Simulation summary

Task: estimate the HISS+SOC result for the (10-11) surface of BaGa3 (P63/mmc) (14.5 Å film) (remark: doubtful: this k-mesh is coarse for a metal).
Answer: E_vac − EF 3.6 eV

Q: What does DFT-r2SCAN give for the neutral iodine vacancy in CdSbSe2I (C2/m, No. 12) (supercell of 30 atoms)?
A: The average outward breathing displacement of the defect's nearest neighbours is 0.306 Å and the largest host-atom relaxation distance is 0.308 Å.